Relaxed structures from a DFT study of the etch step (*Si)2(*SiH)SnH + HCl(g) → (*Si)(*SiH)SnHCl + *SiH (HCl breaking the Sn-Si back bond; Sn in place of the reacting Si atom) on Si(100)-(2×1), with one H on each dimer atom

They can include metastable forms, forms that only their symmetry keeps from distorting, and reference structures, such as a clean host or a free molecule. Many lattices were held, and may come from another functional. Learned potentials proposed many of the starting structures, and made any amorphous part.

A slab (1 Cl, 25 H, 55 Si and 1 Sn atoms), relaxed in r2SCAN+rVV10 with the first 32 atoms held:
82
Lattice="10.8715 0 0 0 10.8715 0 0 0 25" pbc="T T F"
H 0.806 0.806 6.005
H 6.239 0.804 6
H 1.912 1.912 6.005
H 7.35 1.914 6
H 3.524 3.524 6.005
H 8.957 3.522 6
H 4.63 4.63 6.005
H 10.068 4.632 6
H 0.804 6.239 6
H 6.242 6.242 6.005
H 7.348 7.348 6.005
H 1.914 7.35 6
H 3.522 8.957 6
H 8.959 8.959 6.005
H 4.632 10.068 6
H 10.066 10.066 6.005
Si 0 0 6.928
Si 5.436 0 6.928
Si 2.718 2.718 6.928
Si 8.154 2.718 6.928
Si 0 5.436 6.928
Si 5.436 5.436 6.928
Si 2.718 8.154 6.928
Si 8.154 8.154 6.928
Si 4.077 1.359 8.287
Si 9.513 1.359 8.287
Si 1.359 4.077 8.287
Si 6.795 4.077 8.287
Si 4.077 6.795 8.287
Si 9.513 6.795 8.287
Si 1.359 9.513 8.287
Si 6.795 9.513 8.287
Si 8.13 0.024 9.641
Si 5.453 2.701 9.647
Si 10.856 2.737 9.642
Si 8.171 5.414 9.638
Si 2.696 5.46 9.644
Si 0.028 8.127 9.641
Si 5.414 8.17 9.642
Si 2.74 10.851 9.638
Si 1.368 1.358 10.924
Si 4.072 4.086 10.931
Si 6.789 6.785 10.924
Si 9.517 9.511 10.906
Si 6.789 1.361 11.078
Si 9.51 4.075 11.062
Si 1.367 6.796 11.088
Si 4.073 9.51 11.068
Si 2.72 2.724 12.249
Si 8.156 8.154 12.216
Si 0.005 10.862 12.229
Si 5.427 5.438 12.262
Si 8.159 2.719 12.466
Si 10.853 5.44 12.462
Si 2.718 8.173 12.487
Si 5.43 10.861 12.468
Si 9.569 1.263 13.702
Si 4.005 1.416 13.721
Si 1.342 3.954 13.7
Si 6.739 4.144 13.724
Si 4.202 6.809 13.733
Si 9.435 6.876 13.708
Si 6.888 9.45 13.702
Si 1.279 9.591 13.741
Si 2.199 0.521 14.947
Si 0.458 2.181 14.929
Si 7.662 5.944 14.935
Si 5.999 7.682 14.945
Si 10.352 8.659 14.942
Si 8.656 10.364 14.928
Si 5.08 3.07 14.99
Sn 3.223 4.91 15.153
H 0.086 2.578 16.319
H 5.549 2.595 16.324
H 8.049 5.575 16.329
H 5.645 8.056 16.342
H 10.69 8.271 16.339
H 8.27 10.748 16.318
H 2.571 0.192 16.351
H 2.767 5.326 16.773
H 2.753 7.031 17.189
Cl 2.74 8.319 17.308

A slab (1 Cl, 25 H, 55 Si and 1 Sn atoms), relaxed in r2SCAN+rVV10 with the first 32 atoms held:
82
Lattice="10.8715 0 0 0 10.8715 0 0 0 25" pbc="T T F"
H 0.806 0.806 6.005
H 6.239 0.804 6
H 1.912 1.912 6.005
H 7.35 1.914 6
H 3.524 3.524 6.005
H 8.957 3.522 6
H 4.63 4.63 6.005
H 10.068 4.632 6
H 0.804 6.239 6
H 6.242 6.242 6.005
H 7.348 7.348 6.005
H 1.914 7.35 6
H 3.522 8.957 6
H 8.959 8.959 6.005
H 4.632 10.068 6
H 10.066 10.066 6.005
Si 0 0 6.928
Si 5.436 0 6.928
Si 2.718 2.718 6.928
Si 8.154 2.718 6.928
Si 0 5.436 6.928
Si 5.436 5.436 6.928
Si 2.718 8.154 6.928
Si 8.154 8.154 6.928
Si 4.077 1.359 8.287
Si 9.513 1.359 8.287
Si 1.359 4.077 8.287
Si 6.795 4.077 8.287
Si 4.077 6.795 8.287
Si 9.513 6.795 8.287
Si 1.359 9.513 8.287
Si 6.795 9.513 8.287
Si 8.13 0.024 9.641
Si 5.453 2.702 9.646
Si 10.855 2.737 9.642
Si 8.171 5.414 9.639
Si 2.695 5.461 9.644
Si 0.028 8.127 9.641
Si 5.415 8.169 9.642
Si 2.74 10.851 9.639
Si 1.368 1.359 10.924
Si 4.071 4.086 10.93
Si 6.788 6.784 10.927
Si 9.517 9.511 10.907
Si 6.791 1.363 11.077
Si 9.511 4.076 11.064
Si 1.365 6.796 11.089
Si 4.074 9.509 11.068
Si 2.719 2.725 12.248
Si 8.158 8.153 12.219
Si 0.004 10.864 12.228
Si 5.424 5.437 12.264
Si 8.159 2.72 12.468
Si 10.857 5.437 12.466
Si 2.718 8.172 12.487
Si 5.429 10.865 12.464
Si 9.572 1.265 13.704
Si 4.007 1.421 13.718
Si 1.355 3.96 13.705
Si 6.734 4.14 13.725
Si 4.186 6.792 13.738
Si 9.44 6.877 13.712
Si 6.892 9.459 13.698
Si 1.283 9.595 13.738
Si 2.203 0.524 14.943
Si 0.464 2.185 14.928
Si 7.664 5.939 14.934
Si 6 7.677 14.913
Si 10.361 8.661 14.943
Si 8.661 10.365 14.932
Si 5.069 3.079 14.991
Sn 3.21 4.916 15.198
H 2.578 0.189 16.344
H 0.09 2.578 16.318
H 5.553 2.588 16.314
H 8.036 5.585 16.336
H 5.661 8.06 16.324
H 10.708 8.277 16.341
H 8.269 10.746 16.321
H 2.76 5.289 16.806
H 3.989 8.211 17.012
Cl 2.792 8.3 17.481

A slab (1 Cl, 25 H, 55 Si and 1 Sn atoms), relaxed in r2SCAN+rVV10 with the first 32 atoms held:
82
Lattice="10.8715 0 0 0 10.8715 0 0 0 25" pbc="T T F"
H 0.806 0.806 6.005
H 6.239 0.804 6
H 1.912 1.912 6.005
H 7.35 1.914 6
H 3.524 3.524 6.005
H 8.957 3.522 6
H 4.63 4.63 6.005
H 10.068 4.632 6
H 0.804 6.239 6
H 6.242 6.242 6.005
H 7.348 7.348 6.005
H 1.914 7.35 6
H 3.522 8.957 6
H 8.959 8.959 6.005
H 4.632 10.068 6
H 10.066 10.066 6.005
Si 0 0 6.928
Si 5.436 0 6.928
Si 2.718 2.718 6.928
Si 8.154 2.718 6.928
Si 0 5.436 6.928
Si 5.436 5.436 6.928
Si 2.718 8.154 6.928
Si 8.154 8.154 6.928
Si 4.077 1.359 8.287
Si 9.513 1.359 8.287
Si 1.359 4.077 8.287
Si 6.795 4.077 8.287
Si 4.077 6.795 8.287
Si 9.513 6.795 8.287
Si 1.359 9.513 8.287
Si 6.795 9.513 8.287
Si 8.129 0.023 9.641
Si 5.452 2.701 9.647
Si 10.855 2.74 9.642
Si 8.174 5.414 9.639
Si 2.694 5.458 9.644
Si 0.026 8.126 9.641
Si 5.417 8.169 9.642
Si 2.74 10.854 9.637
Si 1.369 1.364 10.923
Si 4.068 4.082 10.93
Si 6.796 6.787 10.926
Si 9.513 9.507 10.907
Si 6.793 1.364 11.078
Si 9.512 4.079 11.068
Si 1.358 6.788 11.088
Si 4.077 9.514 11.062
Si 8.163 8.149 12.232
Si 10.87 10.87 12.216
Si 2.717 2.726 12.26
Si 5.429 5.435 12.251
Si 8.162 2.723 12.47
Si 10.851 5.436 12.484
Si 2.713 8.173 12.465
Si 5.434 10.865 12.464
Si 9.577 1.266 13.703
Si 4.011 1.415 13.724
Si 1.346 3.952 13.728
Si 6.736 4.149 13.723
Si 4.2 6.813 13.704
Si 9.436 6.873 13.742
Si 6.891 9.458 13.704
Si 1.277 9.592 13.709
Si 2.209 0.495 14.936
Si 0.472 2.158 14.944
Si 7.635 5.954 14.947
Si 5.976 7.696 14.931
Si 10.367 8.673 14.942
Si 8.662 10.37 14.93
Si 5.081 3.075 14.991
Sn 3.239 4.932 15.156
H 2.578 0.106 16.329
H 0.098 2.517 16.34
H 5.556 2.605 16.324
H 5.579 8.068 16.321
H 10.756 8.334 16.339
H 8.278 10.756 16.319
H 7.963 5.581 16.351
H 2.82 5.383 16.777
H 1.098 5.398 17.23
Cl 10.684 5.417 17.368

A slab (1 Cl, 25 H, 55 Si and 1 Sn atoms), relaxed in r2SCAN+rVV10 with the first 32 atoms held:
82
Lattice="10.8715 0 0 0 10.8715 0 0 0 25" pbc="T T F"
H 0.806 0.806 6.005
H 6.239 0.804 6
H 1.912 1.912 6.005
H 7.35 1.914 6
H 3.524 3.524 6.005
H 8.957 3.522 6
H 4.63 4.63 6.005
H 10.068 4.632 6
H 0.804 6.239 6
H 6.242 6.242 6.005
H 7.348 7.348 6.005
H 1.914 7.35 6
H 3.522 8.957 6
H 8.959 8.959 6.005
H 4.632 10.068 6
H 10.066 10.066 6.005
Si 0 0 6.928
Si 5.436 0 6.928
Si 2.718 2.718 6.928
Si 8.154 2.718 6.928
Si 0 5.436 6.928
Si 5.436 5.436 6.928
Si 2.718 8.154 6.928
Si 8.154 8.154 6.928
Si 4.077 1.359 8.287
Si 9.513 1.359 8.287
Si 1.359 4.077 8.287
Si 6.795 4.077 8.287
Si 4.077 6.795 8.287
Si 9.513 6.795 8.287
Si 1.359 9.513 8.287
Si 6.795 9.513 8.287
Si 8.13 0.026 9.638
Si 5.456 2.706 9.645
Si 10.861 2.733 9.636
Si 8.146 5.425 9.631
Si 2.699 5.46 9.645
Si 0.038 8.126 9.637
Si 2.746 10.838 9.65
Si 5.412 8.168 9.652
Si 1.38 1.362 10.925
Si 4.085 4.095 10.933
Si 9.527 9.514 10.891
Si 9.482 4.071 11.017
Si 6.771 6.781 10.952
Si 6.788 1.365 11.074
Si 1.368 6.79 11.091
Si 4.073 9.487 11.102
Si 2.735 2.74 12.245
Si 8.166 8.167 12.201
Si 0.016 10.862 12.216
Si 5.417 5.422 12.315
Si 10.8 5.435 12.4
Si 5.426 0.01 12.472
Si 8.178 2.714 12.451
Si 2.718 8.129 12.542
Si 1.291 3.967 13.616
Si 9.61 1.28 13.693
Si 3.999 1.441 13.739
Si 6.781 4.132 13.735
Si 9.445 6.889 13.69
Si 6.931 9.499 13.672
Si 1.285 9.6 13.734
Si 4.223 6.776 13.839
H 2.131 4.907 14.394
Si 0.48 2.215 14.943
Si 7.688 5.966 14.934
Si 6.057 7.748 14.915
Si 10.369 8.664 14.936
Si 8.69 10.389 14.923
Si 2.197 0.526 14.956
Si 5.216 2.966 15.048
Sn 4.024 5.131 15.902
H 5.862 2.3 16.218
H 2.571 0.149 16.35
H 0.052 2.6 16.314
H 8.078 5.61 16.329
H 5.711 8.147 16.309
H 10.734 8.271 16.327
H 8.284 10.769 16.307
Cl 2.017 4.916 17.152
H 5.017 5.788 17.156

A slab (1 Cl, 25 H, 55 Si and 1 Sn atoms), relaxed in r2SCAN+rVV10 with the first 32 atoms held:
82
Lattice="10.8715 0 0 0 10.8715 0 0 0 25" pbc="T T F"
H 0.806 0.806 6.005
H 6.239 0.804 6
H 1.912 1.912 6.005
H 7.35 1.914 6
H 3.524 3.524 6.005
H 8.957 3.522 6
H 4.63 4.63 6.005
H 10.068 4.632 6
H 0.804 6.239 6
H 6.242 6.242 6.005
H 7.348 7.348 6.005
H 1.914 7.35 6
H 3.522 8.957 6
H 8.959 8.959 6.005
H 4.632 10.068 6
H 10.066 10.066 6.005
Si 0 0 6.928
Si 5.436 0 6.928
Si 2.718 2.718 6.928
Si 8.154 2.718 6.928
Si 0 5.436 6.928
Si 5.436 5.436 6.928
Si 2.718 8.154 6.928
Si 8.154 8.154 6.928
Si 4.077 1.359 8.287
Si 9.513 1.359 8.287
Si 1.359 4.077 8.287
Si 6.795 4.077 8.287
Si 4.077 6.795 8.287
Si 9.513 6.795 8.287
Si 1.359 9.513 8.287
Si 6.795 9.513 8.287
Si 8.13 0.024 9.641
Si 5.453 2.701 9.647
Si 10.856 2.737 9.642
Si 8.172 5.414 9.638
Si 2.696 5.46 9.644
Si 0.028 8.127 9.641
Si 5.414 8.17 9.642
Si 2.74 10.851 9.638
Si 1.368 1.359 10.925
Si 4.072 4.085 10.931
Si 6.79 6.785 10.924
Si 9.517 9.51 10.907
Si 6.79 1.361 11.078
Si 9.51 4.075 11.063
Si 1.366 6.795 11.088
Si 4.075 9.512 11.068
Si 8.156 8.154 12.218
Si 0.004 10.863 12.228
Si 2.72 2.723 12.251
Si 5.428 5.437 12.26
Si 8.16 2.719 12.467
Si 10.853 5.438 12.465
Si 2.718 8.174 12.484
Si 5.432 10.862 12.469
Si 9.571 1.262 13.704
Si 4.007 1.416 13.723
Si 1.343 3.953 13.705
Si 6.739 4.144 13.725
Si 4.202 6.809 13.727
Si 9.435 6.875 13.71
Si 6.889 9.449 13.704
Si 1.28 9.59 13.736
Si 2.203 0.514 14.947
Si 0.462 2.175 14.932
Si 7.66 5.944 14.937
Si 5.995 7.682 14.944
Si 10.356 8.658 14.941
Si 8.658 10.364 14.931
Si 5.078 3.073 14.991
Sn 3.223 4.917 15.156
H 2.575 0.171 16.348
H 0.089 2.57 16.323
H 5.548 2.599 16.325
H 8.046 5.574 16.331
H 5.628 8.057 16.339
H 10.708 8.274 16.336
H 8.272 10.747 16.321
H 2.772 5.336 16.778
H 2.755 7.032 17.289
Cl 2.748 8.308 17.499

A slab (1 Cl, 25 H, 55 Si and 1 Sn atoms), relaxed in r2SCAN+rVV10 with the first 32 atoms held:
82
Lattice="10.8715 0 0 0 10.8715 0 0 0 25" pbc="T T F"
H 0.806 0.806 6.005
H 6.239 0.804 6
H 1.912 1.912 6.005
H 7.35 1.914 6
H 3.524 3.524 6.005
H 8.957 3.522 6
H 4.63 4.63 6.005
H 10.068 4.632 6
H 0.804 6.239 6
H 6.242 6.242 6.005
H 7.348 7.348 6.005
H 1.914 7.35 6
H 3.522 8.957 6
H 8.959 8.959 6.005
H 4.632 10.068 6
H 10.066 10.066 6.005
Si 0 0 6.928
Si 5.436 0 6.928
Si 2.718 2.718 6.928
Si 8.154 2.718 6.928
Si 0 5.436 6.928
Si 5.436 5.436 6.928
Si 2.718 8.154 6.928
Si 8.154 8.154 6.928
Si 4.077 1.359 8.287
Si 9.513 1.359 8.287
Si 1.359 4.077 8.287
Si 6.795 4.077 8.287
Si 4.077 6.795 8.287
Si 9.513 6.795 8.287
Si 1.359 9.513 8.287
Si 6.795 9.513 8.287
Si 8.13 0.024 9.64
Si 5.453 2.702 9.646
Si 10.856 2.737 9.642
Si 8.171 5.414 9.639
Si 2.695 5.46 9.644
Si 0.028 8.127 9.641
Si 5.415 8.169 9.642
Si 2.74 10.851 9.639
Si 1.368 1.359 10.924
Si 4.072 4.085 10.93
Si 6.788 6.784 10.927
Si 9.516 9.511 10.906
Si 6.791 1.362 11.077
Si 9.511 4.076 11.064
Si 1.365 6.796 11.088
Si 4.075 9.51 11.067
Si 2.72 2.725 12.248
Si 8.158 8.152 12.219
Si 0.002 10.864 12.226
Si 5.425 5.437 12.264
Si 8.159 2.72 12.467
Si 10.857 5.436 12.467
Si 2.718 8.173 12.484
Si 5.43 10.865 12.465
Si 9.572 1.265 13.704
Si 4.008 1.42 13.719
Si 1.356 3.959 13.706
Si 6.734 4.14 13.726
Si 4.184 6.793 13.736
Si 9.439 6.876 13.713
Si 6.893 9.459 13.7
Si 1.282 9.595 13.733
Si 2.203 0.52 14.942
Si 0.464 2.183 14.928
Si 7.662 5.938 14.935
Si 5.998 7.676 14.914
Si 10.362 8.661 14.942
Si 8.662 10.365 14.933
Si 5.068 3.079 14.992
Sn 3.208 4.917 15.199
H 2.574 0.172 16.341
H 0.091 2.574 16.319
H 5.552 2.589 16.316
H 8.033 5.584 16.337
H 5.655 8.058 16.326
H 10.721 8.28 16.338
H 8.271 10.747 16.322
H 2.756 5.297 16.805
H 4.007 8.189 17.071
Cl 2.82 8.305 17.559

A slab (1 Cl, 25 H, 55 Si and 1 Sn atoms), relaxed in r2SCAN+rVV10 with the first 32 atoms held:
82
Lattice="10.8715 0 0 0 10.8715 0 0 0 25" pbc="T T F"
H 0.806 0.806 6.005
H 6.239 0.804 6
H 1.912 1.912 6.005
H 7.35 1.914 6
H 3.524 3.524 6.005
H 8.957 3.522 6
H 4.63 4.63 6.005
H 10.068 4.632 6
H 0.804 6.239 6
H 6.242 6.242 6.005
H 7.348 7.348 6.005
H 1.914 7.35 6
H 3.522 8.957 6
H 8.959 8.959 6.005
H 4.632 10.068 6
H 10.066 10.066 6.005
Si 0 0 6.928
Si 5.436 0 6.928
Si 2.718 2.718 6.928
Si 8.154 2.718 6.928
Si 0 5.436 6.928
Si 5.436 5.436 6.928
Si 2.718 8.154 6.928
Si 8.154 8.154 6.928
Si 4.077 1.359 8.287
Si 9.513 1.359 8.287
Si 1.359 4.077 8.287
Si 6.795 4.077 8.287
Si 4.077 6.795 8.287
Si 9.513 6.795 8.287
Si 1.359 9.513 8.287
Si 6.795 9.513 8.287
Si 8.129 0.023 9.641
Si 5.453 2.701 9.647
Si 10.855 2.739 9.642
Si 8.174 5.414 9.638
Si 2.694 5.458 9.644
Si 0.026 8.126 9.641
Si 5.417 8.169 9.642
Si 2.74 10.853 9.638
Si 1.369 1.363 10.924
Si 4.068 4.081 10.93
Si 6.795 6.786 10.925
Si 9.513 9.506 10.907
Si 6.793 1.364 11.078
Si 9.513 4.078 11.067
Si 1.359 6.788 11.088
Si 4.077 9.514 11.063
Si 8.162 8.148 12.231
Si 10.869 10.868 12.216
Si 2.716 2.725 12.26
Si 5.429 5.434 12.25
Si 8.163 2.723 12.47
Si 10.852 5.435 12.483
Si 2.714 8.172 12.466
Si 5.435 10.865 12.465
Si 9.575 1.265 13.703
Si 4.01 1.414 13.724
Si 1.345 3.951 13.729
Si 6.736 4.147 13.722
Si 4.2 6.811 13.705
Si 9.435 6.871 13.739
Si 6.89 9.455 13.705
Si 1.276 9.591 13.709
Si 2.208 0.494 14.937
Si 0.47 2.158 14.944
Si 7.637 5.951 14.947
Si 5.977 7.692 14.932
Si 10.366 8.67 14.941
Si 8.662 10.368 14.931
Si 5.08 3.075 14.991
Sn 3.238 4.931 15.155
H 2.576 0.106 16.33
H 0.095 2.522 16.339
H 5.552 2.606 16.326
H 7.974 5.578 16.349
H 5.582 8.063 16.323
H 10.752 8.324 16.337
H 8.279 10.754 16.32
H 2.826 5.384 16.777
H 1.12 5.386 17.275
Cl 10.713 5.407 17.463
